Computed values

β-phase Si3N4(0001) with mixed surface termination, 6.0 NH2 plus 6.0 NH per nm², etch step (*N)2Si(OH)2 + HCOOH(g) → (*N)Si(OCHO)(OH)2 + *NH (HCOOH breaking the Si-N back bond; once the site has reacted with 1 H2O; the site also has a dative bond to *NH2), periodic surface cell, 1.50 nm² in area | rev-vdW-DF2//r2SCAN+rVV10 (remark: not checked against measurements; other bonds change too) | minimum ΔE_rxn over the sites sampled (separated reactants → product) -1.36 eV
Si(100)-(2×1), with one OH and one H on each dimer, and every OH on the same side of the row, reaction Si-H* + aniline → Si-NHPh* + H2, 1.18 nm² cell | optB88-vdW//r2SCAN+rVV10 (remark: not checked against measurements) | reaction energy from the separated reactants to the adsorbed products -0.56 eV | ΔE_rxn (separated reactants → separated products) -0.46 eV | annealed-surface reaction energy, separated reactants to separated products -0.65 eV | by-product desorption energy 0.10 eV
OH-terminated a-WO3 (4.1 OH/nm²) as a model for tungsten native oxide, reaction OH* + Hacac → acac* + H2O (Hacac = acetylacetone (enol)), 1.46 nm² of surface per supercell | optB88-vdW//r2SCAN+rVV10 (remark: not checked against measurements; one patch of a glass that a learned potential made; other bonds change too) | reaction energy from the separated reactants to the adsorbed products -0.14 eV | ΔE_rxn (separated reactants → separated products) 0.44 eV | by-product desorption energy 0.59 eV
SiI2CH3* → CH3* + SiI2* on TiSi2(021) (C49, Si-term., a < c < b) | r2SCAN+rVV10//rev-vdW-DF2 (remark: not checked against measurements; an adsorbate has partly split) | ΔE_rxn (species adsorbed separately) -0.33 eV
reaction NH3* + Cl* → NH2* + HCl* on the Co/Si-terminated CoSi2(110) surface | optB88-vdW//rev-vdW-DF2 (remark: not checked against measurements) | ΔE_rxn (species adsorbed separately) 0.82 eV
reaction Ir(C2H4)2(Cp)* → Ir(cyclo[CCHCHCHCH])(C2H4)2* + H* on Ir(111) | RPBE//rev-vdW-DF2 (remark: this method puts whole depositions too far uphill) | ΔE_rxn (species adsorbed separately) -1.62 eV
the reaction ScI* → Sc* + I* on Al/Sc-terminated Al3Sc(111) precovered with 13.8 Al per nm², 1.16 nm² cell | RPBE//rev-vdW-DF2 (remark: this method puts whole depositions too far uphill) | ΔE_rxn (species adsorbed separately) 1.22 eV
the reaction Ru(dmpd)2* + O* → Ru(dmpd)* + CH3C(CH2)CHC(CH3)CH2O* on Ru(0001), dmpd: 2,4-dimethylpentadienyl | rev-vdW-DF2 (remark: this method puts whole depositions too far uphill) | ΔE_rxn (species adsorbed separately) -2.22 eV
dissociation of Al(N(CH3)2)3Cl* into Al(N(CH3)2)3* and Cl* on Al/Ir-terminated IrAl(110) | r2SCAN+rVV10//rev-vdW-DF2 (remark: this method puts whole depositions too far uphill) | ΔE_rxn (species adsorbed separately) -0.02 eV
surface reaction Ni(CH3CH(CH3)NC(CH3)NC(CH3)CH3)(ads) → Ni(ads) + CH3CH(CH3)NC(CH3)NC(CH3)CH3(ads) on NiAl(110), Al/Ni-terminated | r2SCAN+rVV10//rev-vdW-DF2 (remark: this method puts whole depositions too far uphill) | ΔE_rxn (species adsorbed separately) 0.38 eV
CH3CH2NHCH3* ⟶ CH3CHNHCH3* + H* at the Ni-terminated (100) facet of δ-phase Ni2Si (lattice constants b < a < c) | rev-vdW-DF2 (remark: not checked against measurements) | ΔE_rxn (species adsorbed separately) 0.47 eV
the reaction Ta(NH3)F3* → Ta(NH2)(HF)F2* on N-terminated ε-TaN(10-11) | optB88-vdW//rev-vdW-DF2 (remark: this method puts whole depositions too far uphill) | ΔE_rxn (species adsorbed separately) 1.25 eV
bare GaN(10-10) surface, reaction H2O(g) → OH* + H* (dissociative adsorption; OH goes to the Ga atom and H to the N atom) at two top atoms that surface each other across a trough (bare Ga and bare N), slab model with a 1.32 nm² lateral cell | ωB97M-V//r2SCAN+rVV10 (remark: not checked against measurements) | reaction energy with the separated reactants as the zero of energy, to the product -2.16 eV
the reaction CH3CH(CH2)CH3* → CH3C(CH2)CH3* + H* on Al/Co-terminated CoAl(110) | RPBE//rev-vdW-DF2 (remark: not checked against measurements) | ΔE_rxn (species adsorbed separately) -0.38 eV
reaction NbF* + H* → Nb* + HF* on Si-terminated NbSi2(10-12) | RPBE//rev-vdW-DF2 (remark: this method puts whole depositions too far uphill; the surface itself rearranges) | ΔE_rxn (species adsorbed separately) 2.29 eV
amorphous Ta2O5 with 4.7 OH per nm², reaction O-H* + RuCp2 → O-Ru(C5H5)* + CpH (RuCp2 = bis(cyclopentadienyl)ruthenium), 1.27 nm² cell | ωB97M-V//r2SCAN+rVV10 (remark: not checked against measurements; one patch of a glass that a learned potential made; the slab has a lower form) | reaction energy from the separated reactants to the adsorbed products -0.02 eV | ΔE_rxn (separated reactants → separated products) 1.29 eV | by-product desorption energy 1.32 eV
the reaction Ta(CH3)3Cl* → Ta(CH3)3* + Cl* on Al-terminated Al3Ta(110) | RPBE//rev-vdW-DF2 (remark: this method puts whole depositions too far uphill) | ΔE_rxn (species adsorbed separately) 0.12 eV
surface decomposition of CH3CHCH* to CH3CCH* + H* on the Si termination of NiSi2(111) | optB88-vdW//rev-vdW-DF2 (remark: not checked against measurements) | ΔE_rxn (species adsorbed separately) 0.45 eV
dissociation of adsorbed SiCl2OH into adsorbed SiClOH and adsorbed Cl on the Ru/Si-terminated (110) surface of CsCl-type RuSi | RPBE//rev-vdW-DF2 (remark: not checked against measurements) | ΔE_rxn (species adsorbed separately) 0.47 eV
SiI3OCH(CH2N(CH3)2)(CH3)* → SiI3* + dmap* on the Ni/Si-terminated NiSi(111) surface, dmap: 1-dimethylamino-2-propoxide | rev-vdW-DF2 (remark: not checked against measurements) | ΔE_rxn (species adsorbed separately) -1.17 eV
TiN(111), with a full layer of O in the places of the next N, and H on one O in three, reaction pyridine → C5H4N* + H* (by C-H scission), 0.93 nm² cell | r2SCAN+rVV10 (remark: not checked against measurements) | reaction energy from the separated reactants to the adsorbed products 1.04 eV
ring opening of adsorbed cyclo[CH2CHCHCHCHCH] to adsorbed CH2CHCHCHCHCH on Cu(111) | RPBE//rev-vdW-DF2 (remark: not checked against measurements) | ΔE_rxn (species adsorbed separately) 0.84 eV
bare Co(0001) slab, reaction HfCp(OMe)3 → C8H13HfO3* + H* (by C-H scission; HfCp(OMe)3 = (cyclopentadienyl)trimethoxohafnium), 0.84 nm² of surface per supercell | r2SCAN+rVV10 (remark: not checked against measurements) | reaction energy with the products still adsorbed and the surface annealed, referenced to the separated reactants -2.12 eV
Mo(110) bearing 3.6 terrace Cl per nm², etch step *MoOCl2 + *Cl → MoOCl3(g) (the Mo is an adatom, and takes Cl from the terrace), periodic surface cell, 1.12 nm² in area | RPBE//r2SCAN+rVV10 (remark: not checked against measurements; the product is barely a minimum) | reaction energy excluding product desorption 0.91 eV
the reaction SiCl3CH3* → CH3* + SiCl3* on Si-terminated TiSi(210) (axes b < c < a) | r2SCAN+rVV10//rev-vdW-DF2 (remark: not checked against measurements) | ΔE_rxn (species adsorbed separately) -0.43 eV
the reaction CH3NH2* → CH3NH* + H* on Sc/Si-terminated ScSi(010) (axes c < a < b) | optB88-vdW//rev-vdW-DF2 (remark: not checked against measurements; the program warned about an electronic state) | ΔE_rxn (species adsorbed separately) -0.67 eV
a-SiO2 with a surface OH coverage of 4.1 per nm², reaction Mo(CO)6 → Mo(CO)5* + CO at a full inhibitor layer of butyltrihydroxysilane (bound by Si(nBu)(OH)3 + H* → SiC4H11O2* + H2O; 2.8 per nm²), less one molecule per cell,, 1.45 nm² of surface per supercell | rev-vdW-DF2//r2SCAN+rVV10 (remark: not checked against measurements; one patch of a glass that a learned potential made; the separated products may be too high; the slab has a lower form) | ΔE_rxn (separated reactants → separated products) 0.66 eV
amorphous Al2O3 with 7.2 OH per nm², reaction nPrCOOH → C4H7O2* + H* (nPrCOOH = butanoic acid), 1.11 nm² cell | HSE06-D3(BJ)//r2SCAN+rVV10 (remark: not checked against measurements; one patch of a glass that a learned potential made; other bonds change too; the slab has a lower form) | reaction energy from the separated reactants to the adsorbed products -1.69 eV
reaction cyclo[CCHCHCHCHCH]* → cyclo[CCCHCHCHCH]* + H* on Mo/Si-terminated tetragonal MoSi2(110) | r2SCAN+rVV10//rev-vdW-DF2 (remark: not checked against measurements) | ΔE_rxn (species adsorbed separately) -0.21 eV
splitting of an adsorbed N2H4 molecule into 2 NH2 adspecies on W(110) | r2SCAN+rVV10//rev-vdW-DF2 (remark: not checked against measurements) | ΔE_rxn (species adsorbed separately) -2.91 eV
the reaction MoOCl2* → MoCl2* + O* on Si-terminated Mo5Si3(110) | RPBE//rev-vdW-DF2 (remark: this method puts whole depositions too far uphill) | ΔE_rxn (species adsorbed separately) -0.61 eV
hydrogenated amorphous SiCN with 21 atomic percent hydrogen (simulated as Si46N32C26H28), reaction Si-H + NH3 → Si-NH2 + H2 of one molecule with one Si-H bond, at one 1.49 Å Si–H bond selected for a low transition-state energy, attacked Si coordinated by 1 H and 3 N, leaving H by 1 Si | r2SCAN+rVV10 (remark: this method missed its lab check on reaction energies; the glass is a bond-switching model; this glass's gap and easiest reactions may be those of defects) | reaction energy E_rxn (w.r.t. the isolated molecule and bare glass, by-product outgassed, negative if downhill) -0.87 eV